## amorphous HfO2 with 6.7 OH per nm², reaction [C4H9S]* + Hf(NMe2)4 → NMe2* + [C4H9S]Hf(NMe2)3 (Hf(NMe2)4 = tetrakis(dimethylamido)hafnium) at a full inhibitor layer of butanethiol (bound by BuSH + OH* → C4H9S* + H2O; 3.3 per nm²), less one molecule per cell,, 1.19 nm² cell
optB88-vdW//r²SCAN+rVV10 results
remark: not checked against measurements; one patch of a glass that a learned potential made; other bonds change too
ΔE, separated reactants → separated products: 0.45 eV

## F-terminated Si(100)-(2×1) (one F per dimer atom), one impact of a neutral 25 eV Ar atom, incident along the normal, on a line that passes 1.28 Å from F 1.5 Å above the top and 1.26 Å from Si at the top, slab at 0 K
r²SCAN molecular dynamics results
remark: not checked against measurements; one trajectory, not a mean
number of the slab's bonds left broken (between the atoms that remain, after relaxing): 2
number of new bonds in the slab (between the atoms that remain, after relaxing): 1

## monoclinic gallium sesquioxide, lanthanum substituting for gallium, at the 4i position with 6 O nearest neighbours, average bond length 2.00 Å, with elemental reservoirs
rev-vdW-DF2 with HSE06 band edges results
remark: not converged with the cell's size; not checked against measurements
defect formation energy with EF halfway between the VBM and CBM: -1.78 eV
most stable charge state with the Fermi level at midgap: 0.00 e

## AlH(CH₃)₂F(ads) → Al(CH₃)₂F(ads) + H(ads) on Al-terminated Al₃Ta(110)
rev-vdW-DF2 results
remark: this method puts whole depositions too far uphill
reaction energy for separately adsorbed reactants and products: 0.23 eV

## TiAl (P4/mmm), antisite disorder, long-range order parameter 0.00, where 1 is ordered and 0 random
DFT-PBEsol results
electronic density of states at the Fermi energy, N(EF): 0.92 states/(eV atom)
E − E_perfect per atom: 0.166 eV atom⁻¹

## free-standing α-PbO₂-type (Pbcn) TiO₂(100) slab with 5 cation layers, pristine surface, indexed using lattice parameters 4.5, 5.5 and 4.9 Å
one-shot HSE06 on r²SCAN+rVV10 orbitals and geometries results
remark: not checked against measurements; one-shot gaps come out too wide in this compound; the k-mesh can miss a band edge
electron affinity χ (two-surface average): 4.35 eV
calculated energy band gap (counting any surface states): 4.48 eV

## reaction H2* + Cl* → HCl* + H* on Si-terminated TiSi(210) (axes b < c < a)
harmonic transition-state theory on rev-vdW-DF2 results
remark: this method missed its lab check on barriers
base-10 logarithm of the per-site forward rate constant in s⁻¹ at 200 °C and unit coverages: -1.1
base-10 logarithm of the per-site forward rate constant in s⁻¹ at 300 °C and unit coverages: 1.2
base-10 logarithm of the per-site forward rate constant in s⁻¹ at 400 °C and unit coverages: 2.9
log₁₀(k_−1/s⁻¹), reverse step, per site with θ = 1 for each reacting adsorbate, T = 300 °C: 10.6

## NaCl-type Al₀.₆₇Sc₀.₃₃N with Ge on 18.8% of cation sites, compensated by 6.25% cation-site vacancies, 0 GPa, Al₂₀Sc₁₆Ge₉N₄₈ quasirandom supercell, single configuration
r²SCAN+rVV10 results
remark: not checked against measurements
lattice parameter a: 4.254 Å

## unsupported 8-cation-layer (011) slab cleaved from ferroelectric o-Hf₀.₅Zr₀.₅O₂ (Pca21), polar axis c, Hf and Zr in alternate planes, at +1.5% biaxial strain, with 1 × (OH⁻ added on the positive face and H⁺ added on the negative face) per 39 Å² cell
r²SCAN+rVV10 results
remark: not checked against measurements
average Bader charge on the cations of cation plane 7, counting from the surface with positive polarization charge: 2.68 e
average Bader charge on the cations of cation plane 8, counting from the surface with positive polarization charge: 2.61 e

## reactant-side complex (MoOCl₄ + SiF(OSiH₃)₃ → MoOCl₃F + SiCl(OSiH₃)₃, gas phase), singlet; second reactant: a molecular model of a fluoride; surface modeled: silica
ωB97X-D3(BJ) results
silicon–chlorine distance for the bond that the reaction forms: 3.49 Å
Si–Cl Mayer BO (bond made in the reaction): 0.02

## CH₃NC(CH₃)NCH* + O* → CH₃NC(CH₃)NC* + OH* step on the (0001) surface of Ru
r²SCAN+rVV10//rev-vdW-DF2 results
remark: not checked against measurements
reaction energy for separately adsorbed reactants and products: 0.58 eV

## amorphous In-Ga-Zn-O (In:Ga:Zn = 10:1:1), O atom (bonded to 3 In; 2.97 Å from the defect) at an O vacancy holding one H (charge +1; as H on metal; the missing O was bonded to 4 In; nearest metals In at 2.2 Å, In at 2.2 Å, In at 2.5 Å, In at 3.1 Å and Zn at 3.4 Å)
DFT (r2SCAN) results
remark: not checked against measurements; a learned potential made the glass; without the cell's charged background, about 0.2 eV higher per unit of positive charge; with the core hole its sign may differ
O 1s XPS binding energy shift (initial-state approximation) referenced to the mean of all O sites in the defect-free film: -0.27 eV
change in the atom's initial-state O 1s binding energy on introducing the defect: 0.07 eV

## aqueous oxidation of the Si-Si bond of SiH(SiH3)2-SiH3 (a cluster model of silicon) by H2O2 with H3O⁺, concerted oxidation pathway, 3 extra explicit waters, 1 mol L⁻¹ pre-associated etchant
ωB97M-V/C-PCM//B3LYP-D4 results
remark: this method missed its lab check; the change with temperature is unreliable
log10 of the per-bond transition state theory rate in s⁻¹ at 80 °C with 1 M preformed etchant complex: -9.5

## dissociative electron attachment to gas-phase Ni(allyl) yielding allyl⁻ and Ni
r²SCAN-D4//ωB97X-D3(BJ) results
remark: not checked against measurements; an electronic state is unsure
thermodynamic threshold (T = 0 K): 1.72 eV

## non-polar orthorhombic (Pbcn) HfO2 with Y on 3.12% of the cation sites and Nb on 3.12% of the cation sites, stress-free, one quasi-random Hf30YNbO64 cell
DFT (LDA) results
remark: not checked against measurements
energy above the polar orthorhombic phase (Pca2_1): 120.5 meV per formula unit

## Si3Ge (P-4m2) with B on 6.25% of the Ge sites (7.5×10²⁰ cm⁻³), ordered alloy, periodic array of neutral dopants, at the undoped r2SCAN lattice, no spin-orbit coupling
TASK on r²SCAN geometries results
remark: not checked against measurements
Fermi level position below the valence band maximum: 0.309 eV
εc − εF: 1.075 eV

## ZnInGaO4 (R3m), Bi on Ga's site
DFT (r2SCAN) results
bismuth Bader net charge at a total defect charge of +2: 2.53 e
bismuth Bader net charge at a total defect charge of +1: 2.19 e
bismuth Bader net charge at a total defect charge of 0: 1.95 e

## RuCp2 adsorbed on hydroxylated wurtzite ZnO(10-10), with 3.0 terminal OH, 3.0 bridging OH and 3.0 H2O per nm², molecular adsorbate, areal density 0.75 nm⁻²
RPBE-D3//r²SCAN+rVV10 results
remark: not checked against measurements
adsorption energy E_ads (negative = exothermic): -0.70 eV

## the aqueous half-reaction [FeF3(H2O)3] + e⁻ ⇌ [FeF3(H2O)2]⁻ + H2O
ωB97M-V/SMD//B3LYP-D4 with no outer waters and a literature proton hydration energy results
remark: this method missed its lab check; the method's mean absolute error on like measurements is 0.49 V
standard-state reduction potential referenced to SHE: 0.17 V

## Si(001)-2×1 surface with a single subsurface C atom beneath the reactive site, otherwise clean, reaction BH2* → BH* + H* (decomposition of an adsorbed fragment; the group's H moves to a surface Si atom that is three or more bonds from its site, and its B atom bonds to a surface Si atom that is two bonds from its site) at the two atoms of one dimer (Si-BH2 and Si-H), 2.36 nm² simulation cell
r²SCAN+rVV10 results
remark: not checked against measurements; the surface rearranged as it relaxed
reaction energy, E(products) − E(reactants): -0.24 eV

## reaction [Zn(C₂H₄NO₂)(H₂O)₄]⁺ + C₂H₄NO₂⁻ ⇌ [Zn(C₂H₄NO₂)₂(H₂O)₂] + 2 H₂O in aqueous solution, ligand, in any protonation state: glycinate
ωB97M-V/SMD//B3LYP-D4 with 12 explicit outer waters plus a DLPNO-CCSD(T) correction found without them results
remark: the same calculation in ωB97M-V/SMD missed its lab check; the method's mean absolute error on like measurements is 2.3 log units
log10 of the association constant at 25 °C: 4.9

## breaking of the Si–H bond in SiF₃-H by aqueous OH⁻, plus 3 explicit H2O, etchant conc. 1 M, proceeding associatively
DLPNO-CCSD(T)/CBS//B3LYP-D4 plus ωB97M-V/SMD solvation results
remark: this method missed its lab check; no saddle was found, so a constrained structure stands in for it
relative Gibbs energy of TS1 (Si-O bond forming and H transfer, 25 °C, separated reactants taken as zero): 34.2 kJ/mol

## fluorinated bixbyite Y2O3(111), with 3.1 F per nm², reaction Y* + 3 F* → Y vacancy + YF3(g) at a top Y atom (originally bonded to 3 O and 3 F), 1.94 nm² cell
HSE06-D3(BJ)//r²SCAN+rVV10 results
remark: not checked against measurements
desorption energy (E_des) of the etch product: 8.54 eV

## amorphous SiO₂ surface bearing 4.1 OH groups per nm², reaction [C2F3O2]* + HfCl4 → Cl* + [C2F3O2]HfCl3 at a full inhibitor layer of CF3COOH (bound by CF3COOH + OH* → C2O2F3* + H2O; 3.4 per nm²), 1.45 nm² slab cell, gas phase at 10 Pa
transition-state theory on r²SCAN+rVV10 results
remark: not checked against measurements; an unconfirmed saddle; one patch of a glass that a learned potential made; the slab has a lower form; with estimated vibrations
log₁₀ of the Arrhenius prefactor for the surface reaction starting from the adsorbed state, in s⁻¹, at 250 °C: 13.1
lg(k/s⁻¹) for the reaction starting from the adsorbed state, 250 °C: -0.3

## gas-phase dissociative ionization e⁻ + AsH2Ph → AsH2 + Ph⁺ + 2 e⁻
B2GP-PLYP-D3(BJ)//ωB97X-D3(BJ) results
remark: not checked against measurements
thermodynamic threshold (T = 0 K): 11.31 eV

## hexagonal Ti₅Si₃ (pentatitanium trisilicide) (P6₃/mcm), interstitial silicon, in an interstitial hole (non-split), lowest formation energy among the sites found
RPBE + dilute-defect thermodynamics results
remark: not checked against measurements
apparent activation energy of defect formation at 300 °C in the perfectly stoichiometric compound: 1.46 eV
Arrhenius formation energy at 300 °C in Si-rich material (0.2 at.% excess Si): 0.00 eV
Arrhenius formation energy at 300 °C in Ti-rich material (0.2 at.% excess Ti): 2.38 eV

## the gas-phase reaction Si(NMe2)3(OiPr) → Si(NMe2)3 + OiPr
ωB97M-V//PBE0-D3(BJ) results
remark: not checked against measurements
bond strength as the dissociation enthalpy at T = 298 K: 521.4 kJ/mol
reaction Gibbs free energy at 298 K and 1 bar: 457 kJ/mol
reaction Gibbs free energy at 500 K and 1 bar: 413 kJ/mol
reaction Gibbs free energy at 700 K and 1 bar: 368 kJ/mol

## gaseous Ti(SiH3)(OMe)3, name: trimethoxo(silyl)titanium
binary-encounter-Bethe (BEB) theory on Hartree-Fock orbitals with an ωB97M-V threshold results
remark: not checked against measurements; Hartree-Fock's electronic state may differ from DFT's
total electron ionization (EI) cross-section maximum: 20.1 Å²
electron energy at which the ionization cross section peaks: 80 eV

## tetragonal Al₃Os₂ (I4/mmm), (100) single crystal, in-plane transport perpendicular to [010], fully diffuse surface scattering (p = 0)
r²SCAN + a Boltzmann size-effect model results
remark: not checked against measurements; its bulk resistivity comes from a calculation that missed its lab check
295 K resistivity of a 5 nm-thick film: 88.8 μΩ-cm
295 K resistivity of a 10 nm-thick film: 65.0 μΩ-cm
295 K resistivity of a 20 nm-thick film: 52.6 μΩ-cm

## a-InGaO (In:Ga = 2:1), In atom (neighbours O at 2.13, 2.14, 2.16, 2.19 and 2.23 Å; nearest metal Ga at 3.02 Å; 4.88 Å from the defect) at an O vacancy holding one H (charge 0; as H on metal; the missing O was bonded to 2 In and 2 Ga; nearest metals Ga at 1.9 Å, Ga at 2.1 Å, In at 2.2 Å, In at 2.6 Å and Ga at 3.4 Å)
DFT (r2SCAN) results
remark: not checked against measurements; a learned potential made the glass; it may ionize in a larger cell; this method's Ga and In couplings were 30 to 70% too small in two measured radicals; the isotropic part lacks core polarization; this form is never the stable one in HSE06
A_iso(¹¹⁵In): 175 MHz
¹¹⁵In hyperfine coupling tensor principal component (smallest in magnitude): 172 MHz
second-strongest principal hyperfine coupling to the indium-115 nucleus: 172 MHz
¹¹⁵In hyperfine coupling tensor principal component (largest in magnitude): 180 MHz

## the reaction Nb(N(CH3)2)5* → Nb(CH3NCH2)(N(CH3)2)4* + H* on Si-terminated NbSi2(10-12)
rev-vdW-DF2 results
remark: this method puts whole depositions too far uphill
reaction energy for separately adsorbed reactants and products: -0.88 eV

## H-decorated O vacancy near the interface of amorphous HfO₂ on amorphous In₂O₃, d_int = 0.6 Å (in a-In₂O₃, from interface #1)
hybrid DFT (HSE06) results
remark: one site in one model; a lower structure may be missing; the passivant doesn't stay bonded at the defect; not checked against measurements
binding energy with respect to atomic H (positive = exothermic binding), q = +2 → +2: 2.89 eV